Calculated properties

When an O atom (bonded to 1 In, 1 Ga and 2 Zn; 3.96 Å from the defect) at interstitial H (charge +1; as a hydroxyl; nearest metals Ga at 2.3 Å, Ga at 2.6 Å, In at 2.8 Å, In at 3.1 Å and In at 3.1 Å) in non-crystalline InGaZnO₄ formed by cooling at 3 kelvin per picosecond is calculated with r2SCAN (remark: such values missed their lab check; a learned potential made the glass), the C_Q(¹⁷O) is 3.51 MHz and the quadrupole asymmetry parameter η is 0.56.